{"formula": "Si–O bond cleavage in Si(OH)2F-OSi(OH)3 (a cluster model of SiO2) by F⁻ in aqueous solution", "case": "3 additional explicit water molecules, 1 M etchant, associative mechanism", "xc": "r2SCAN-D4/SMD//B3LYP-D4", "remark": "this method missed its lab check", "Gibbs energy of the reactant complex relative to the separated reactants (25 °C) [kJ/mol]": -20.8, "Gibbs energy of the first transition state relative to the separated reactants (Si-F forms, 25 °C) [kJ/mol]": 1.9, "Gibbs energy of the intermediate relative to the separated reactants (adduct, 25 °C) [kJ/mol]": -17.8, "Gibbs energy of the second transition state relative to the separated reactants (Si-O breaks, 25 °C) [kJ/mol]": 40.2, "Gibbs energy of the product complex relative to the separated reactants (25 °C) [kJ/mol]": -7.5}
{"formula": "HF-mediated Y–O bond scission in the Y2O3 model cluster Y(OH)F(H2O)-OY(OH)2(H2O) in water", "case": "1 M etchant, 3 more waters treated explicitly, bond from the metal to the incoming group forms first", "xc": "r2SCAN-D4/SMD//B3LYP-D4", "remark": "this method missed its lab check; includes the metal's uptake of water; the metal may hold too few waters; forms with a further bridge, which can be much lower, were left out", "Gibbs energy of the reactant complex relative to the separated reactants (25 °C) [kJ/mol]": -105.1, "Gibbs energy of the first transition state relative to the separated reactants (Y-F forms, 25 °C) [kJ/mol]": -69.2, "Gibbs energy of the first intermediate relative to the separated reactants (with the bond whole and a new group other than water on the metal, 25 °C) [kJ/mol]": -126.3, "Gibbs energy of the second intermediate relative to the separated reactants (with the bond whole and a new group other than water on the metal, 25 °C) [kJ/mol]": -86.7, "Gibbs energy of the third transition state relative to the separated reactants (Y-O breaks, 25 °C) [kJ/mol]": -87.6, "Gibbs energy of the product complex relative to the separated reactants (25 °C) [kJ/mol]": -97.9}
{"formula": "the aqueous cleavage of the Si-N bond of SiF3-NHSiH3 (a cluster model of silicon nitride) by water (helped by H3PO4)", "case": "3 further explicit waters, etchant at 1 mol/L, associative path", "xc": "r2SCAN-D4/SMD//B3LYP-D4", "remark": "this method missed its lab check", "Gibbs energy of the reactant complex relative to the separated reactants (25 °C) [kJ/mol]": 13.5, "Gibbs energy of the first intermediate relative to the separated reactants (adduct, 25 °C) [kJ/mol]": 3.9, "Gibbs energy of the second transition state relative to the separated reactants (2 H transfers, 25 °C) [kJ/mol]": 19.1, "Gibbs energy of the second intermediate relative to the separated reactants (adduct, 25 °C) [kJ/mol]": -20.4, "Gibbs energy of the third transition state relative to the separated reactants (Si-O forms, 25 °C) [kJ/mol]": -0.1, "Gibbs energy of the third intermediate relative to the separated reactants (adduct, 25 °C) [kJ/mol]": -28.5}
{"formula": "aqueous cleavage of the Al-O bond of Al(OH)2(H2O)-OSi(OH)3 (a cluster model of a silicate of Al) by acid hydrolysis with H3O⁺", "case": "1 M etchant, +3 explicit H2O, hydrolytic cleavage", "xc": "LC-ωPBE-D3(BJ)/SMD//B3LYP-D4", "remark": "this method missed its lab check; includes the metal's uptake of water; the metal may hold too few waters; forms with a further bridge, which can be much lower, were left out", "Gibbs energy of the reactant complex relative to the separated reactants (25 °C) [kJ/mol]": -12.4, "Gibbs energy of the transition state relative to the separated reactants (Al-O breaks, 25 °C) [kJ/mol]": 25.3, "Gibbs energy of the product complex relative to the separated reactants (25 °C) [kJ/mol]": 8.5}
{"formula": "aqueous cleavage of the Si-O bond of Si(CH2Cl)(OH)2-OSiH3 (a cluster model of a low-k film or a silane's monolayer) by HF2⁻", "case": "3 additional explicit water molecules, 1 M etchant, associative mechanism", "xc": "ωB97M-V/SMD//B3LYP-D4", "remark": "this method missed its lab check", "Gibbs energy of the reactant complex relative to the separated reactants (25 °C) [kJ/mol]": 13.3, "Gibbs energy of the first transition state relative to the separated reactants (Si-F forms and H transfer, 25 °C) [kJ/mol]": 51.8, "Gibbs energy of the intermediate relative to the separated reactants (adduct, 25 °C) [kJ/mol]": 32.7, "Gibbs energy of the second transition state relative to the separated reactants (Si-O breaks and H transfer, 25 °C) [kJ/mol]": 51.9, "Gibbs energy of the product complex relative to the separated reactants (25 °C) [kJ/mol]": 18.3}
{"formula": "cleavage of the Si–O bond by aqueous OH⁻ in the Si(OSiH3)F2-OSiH3 cluster model of SiO2", "case": "3 additional explicit water molecules, 1 M etchant, associative mechanism", "xc": "PBE0-D3(BJ)/SMD//B3LYP-D4", "remark": "this method missed its lab check", "Gibbs energy of the reactant complex relative to the separated reactants (25 °C) [kJ/mol]": 37.6, "Gibbs energy of the first transition state relative to the separated reactants (Si-O forms and H transfer, 25 °C) [kJ/mol]": 41.4, "Gibbs energy of the intermediate relative to the separated reactants (adduct, 25 °C) [kJ/mol]": -46.1, "Gibbs energy of the second transition state relative to the separated reactants (Si-O breaks, 25 °C) [kJ/mol]": 15.6, "Gibbs energy of the product complex relative to the separated reactants (25 °C) [kJ/mol]": -34.8}
{"formula": "rupture of the Si–N linkage upon H2F3⁻ attack on Si(OH)3–NH2 (a molecular model of silicon nitride) in aqueous media", "case": "3 additional explicit water molecules, 1 M etchant, associative mechanism", "xc": "PBE0-D3(BJ)/SMD//B3LYP-D4", "remark": "this method missed its lab check", "Gibbs energy of the reactant complex relative to the separated reactants (25 °C) [kJ/mol]": -11.6, "Gibbs energy of the first transition state relative to the separated reactants (Si-F forms and H transfer, 25 °C) [kJ/mol]": 17.3, "Gibbs energy of the intermediate relative to the separated reactants (adduct, 25 °C) [kJ/mol]": -37.6, "Gibbs energy of the second transition state relative to the separated reactants (Si-N breaks, 25 °C) [kJ/mol]": -21.9, "Gibbs energy of the product complex relative to the separated reactants (25 °C) [kJ/mol]": -77.3}
{"formula": "aqueous cleavage of the Ge-O bond of GeH2(SiH3)-OH (a cluster model of SiGe) by OH⁻", "case": "3 additional explicit water molecules, 1 M etchant, associative mechanism", "xc": "PBE0-D3(BJ)/SMD//B3LYP-D4", "remark": "this method missed its lab check", "Gibbs energy of the reactant complex relative to the separated reactants (25 °C) [kJ/mol]": 9.8, "Gibbs energy of the first transition state relative to the separated reactants (Ge-O forms and H transfer, 25 °C) [kJ/mol]": 40.8, "Gibbs energy of the intermediate relative to the separated reactants (adduct, 25 °C) [kJ/mol]": 34.7, "Gibbs energy of the second transition state relative to the separated reactants (Ge-O breaks and H transfer, 25 °C) [kJ/mol]": 39.8, "Gibbs energy of the product complex relative to the separated reactants (25 °C) [kJ/mol]": 12.7}
{"formula": "the aqueous cleavage of the Ge-O bond of Ge(OH)3-OGe(OH)3 (a cluster model of GeO2) by acid hydrolysis with H3O⁺", "case": "3 further explicit waters, etchant at 1 mol/L, associative path", "xc": "LC-ωPBE-D3(BJ)/SMD//B3LYP-D4", "remark": "this method missed its lab check; probably too high, as the hydronium must stay beside the bond", "Gibbs energy of the reactant complex relative to the separated reactants (25 °C) [kJ/mol]": 32.6, "Gibbs energy of the first intermediate relative to the separated reactants (adduct, 25 °C) [kJ/mol]": 56.7, "Gibbs energy of the second intermediate relative to the separated reactants (adduct, 25 °C) [kJ/mol]": 55.4, "Gibbs energy of the third transition state relative to the separated reactants (H transfer, 25 °C) [kJ/mol]": 58.8, "Gibbs energy of the third intermediate relative to the separated reactants (adduct, 25 °C) [kJ/mol]": 57.4, "Gibbs energy of the fourth transition state relative to the separated reactants (Ge-O breaks, 25 °C) [kJ/mol]": 56.1}
{"formula": "cleavage of the Si–O bond by aqueous OH⁻ in the Si(OSiH3)3-OSiH3 cluster model of SiO2", "case": "3 additional explicit water molecules, 1 M etchant, associative mechanism", "xc": "ωB97M-V/C-PCM//B3LYP-D4", "remark": "this method missed its lab check", "Gibbs energy of the reactant complex relative to the separated reactants (25 °C) [kJ/mol]": 46.6, "Gibbs energy of the first transition state relative to the separated reactants (Si-O forms, 25 °C) [kJ/mol]": 53.9, "Gibbs energy of the intermediate relative to the separated reactants (adduct, 25 °C) [kJ/mol]": 0.5, "Gibbs energy of the second transition state relative to the separated reactants (Si-O breaks, 25 °C) [kJ/mol]": 24.8, "Gibbs energy of the product complex relative to the separated reactants (25 °C) [kJ/mol]": -9.5}
{"formula": "reaction in which the OH⁻ anion, accompanied by the N(CH3)4⁺ cation, splits the Si–O bond of Si(CH3)3–OSiH3 (a cluster model of a low-permittivity organosilicate) in water", "case": "1 M pre-complexed etchant, +3 explicit H2O, associative route", "xc": "ωB97M-V/SMD//B3LYP-D4", "remark": "this method missed its lab check", "Gibbs energy of the reactant complex relative to the separated reactants (25 °C) [kJ/mol]": 24.2, "Gibbs energy of the first transition state relative to the separated reactants (Si-O forms, 25 °C) [kJ/mol]": 68.4, "Gibbs energy of the intermediate relative to the separated reactants (adduct, 25 °C) [kJ/mol]": 50.2, "Gibbs energy of the second transition state relative to the separated reactants (Si-O breaks, 25 °C) [kJ/mol]": 57.8, "Gibbs energy of the product complex relative to the separated reactants (25 °C) [kJ/mol]": -6.3}
{"formula": "the aqueous cleavage of the Si-As bond of SiH2(OH)-AsH2 (a cluster model of arsenic-doped silicon) by OH⁻", "case": "3 further explicit waters, etchant at 1 mol/L, associative path", "xc": "ωB97M-V/SMD//B3LYP-D4", "remark": "this method missed its lab check", "Gibbs energy of the reactant complex relative to the separated reactants (25 °C) [kJ/mol]": -11.8, "Gibbs energy of the first transition state relative to the separated reactants (Si-O forms and H transfer, 25 °C) [kJ/mol]": 40.5, "Gibbs energy of the first intermediate relative to the separated reactants (adduct, 25 °C) [kJ/mol]": -1.0, "Gibbs energy of the second intermediate relative to the separated reactants (with the bond broken and a new group on the center, 25 °C) [kJ/mol]": -38.0, "Gibbs energy of the third transition state relative to the separated reactants (H transfer, 25 °C) [kJ/mol]": -17.2, "Gibbs energy of the product complex relative to the separated reactants (25 °C) [kJ/mol]": -76.0}
{"formula": "the aqueous cleavage of the Zn-O bond of Zn(OH)(H2O)2-OGa(OH)2(H2O) (a cluster model of an oxide of In, Ga, Zn or Sn, such as IGZO or ITO) by F⁻", "case": "3 further explicit waters, etchant at 1 mol/L, a path on which the metal first binds the new group", "xc": "PBE0-D3(BJ)/SMD//B3LYP-D4", "remark": "this method missed its lab check; includes the metal's uptake of water; the metal may hold too few waters; forms with a further bridge, which can be much lower, were left out", "Gibbs energy of the reactant complex relative to the separated reactants (25 °C) [kJ/mol]": 1.2, "Gibbs energy of the first transition state relative to the separated reactants (Zn-F forms, 25 °C) [kJ/mol]": 24.3, "Gibbs energy of the intermediate relative to the separated reactants (with the bond whole and a new group other than water on the metal, 25 °C) [kJ/mol]": -5.5, "Gibbs energy of the second transition state relative to the separated reactants (Zn-O breaks, 25 °C) [kJ/mol]": 27.5, "Gibbs energy of the product complex relative to the separated reactants (25 °C) [kJ/mol]": 7.3}
{"formula": "cleavage of the Si–Si bond in the Si cluster model Si(OH)3-SiH3 by aqueous OH⁻", "case": "4 additional explicit water molecules, 1 M etchant, associative mechanism", "xc": "PBE0-D3(BJ)/SMD//B3LYP-D4", "remark": "this method missed its lab check", "Gibbs energy of the reactant complex relative to the separated reactants (25 °C) [kJ/mol]": -25.1, "Gibbs energy of the first transition state relative to the separated reactants (Si-O forms, 25 °C) [kJ/mol]": 33.9, "Gibbs energy of the intermediate relative to the separated reactants (adduct, 25 °C) [kJ/mol]": 16.8, "Gibbs energy of the second transition state relative to the separated reactants (Si-Si breaks and H transfer, 25 °C) [kJ/mol]": 24.7, "Gibbs energy of the product complex relative to the separated reactants (25 °C) [kJ/mol]": -104.9}
{"formula": "the aqueous cleavage of the Ti-O bond of Ti(OH)3-OSi(OH)3 (a cluster model of a silicate of Ti) by HF with H3O⁺", "case": "3 further explicit waters, etchant at 1 mol/L, its parts already together, a path on which the metal first binds the new group", "xc": "LC-ωPBE-D3(BJ)/SMD//B3LYP-D4", "remark": "this method missed its lab check; includes the metal's uptake of water; the metal may hold too few waters; forms with a further bridge, which can be much lower, were left out", "Gibbs energy of the reactant complex relative to the separated reactants (25 °C) [kJ/mol]": -9.2, "Gibbs energy of the first intermediate relative to the separated reactants (with the bond whole and a new group other than water on the metal, 25 °C) [kJ/mol]": -44.9, "Gibbs energy of the second transition state relative to the separated reactants (H transfer, 25 °C) [kJ/mol]": -31.9, "Gibbs energy of the second intermediate relative to the separated reactants (with the bond whole and a new group other than water on the metal, 25 °C) [kJ/mol]": -31.5, "Gibbs energy of the third transition state relative to the separated reactants (Ti-O breaks, 25 °C) [kJ/mol]": -9.0, "Gibbs energy of the product complex relative to the separated reactants (25 °C) [kJ/mol]": -31.9}
{"formula": "aqueous cleavage of the Si-H bond of SiH-H on an edge of a ten-atom cage cut from silicon and capped with H, as on a (100) face (a cluster model of silicon) by HF", "case": "3 additional explicit water molecules, 1 M etchant, associative mechanism", "xc": "PBE0-D3(BJ)/SMD//B3LYP-D4", "remark": "this method missed its lab check", "Gibbs energy of the reactant complex relative to the separated reactants (25 °C) [kJ/mol]": 25.9, "Gibbs energy of the intermediate relative to the separated reactants (adduct, 25 °C) [kJ/mol]": 77.2, "Gibbs energy of the second transition state relative to the separated reactants (Si-H breaks and H transfer, 25 °C) [kJ/mol]": 75.9, "Gibbs energy of the product complex relative to the separated reactants (25 °C) [kJ/mol]": -14.5}